Within r²SCAN on r²SCAN+rVV10 geometries, a surface Ru atom (bonded to 9 Ru, and to Cl of the adsorbate; 1.2 Å below the adsorbate-free surface's top heavy atom) beside intact adsorbed SiH3Cl on (0001) face of ruthenium with 25% of its hcp hollows filled by oxygen in a 2×2 superstructure (coverage 0.99 per nm²) (remark: at best metastable, as a reacted form is lower) is found to have a ground-state QTAIM charge of Ru of 0.06 e and an atoms-in-molecules (AIM) charge on Ru with the core vacancy present and its charge counted of -0.22 e.